formula; case; theory; RPA energy of OH bound to a single surface atom minus that at its lowest-energy other site [eV]
rock-salt nickel oxide(100) surface; sites: 2; the study of adsorption in the RPA (on RPBE's orbitals and structures); -0.04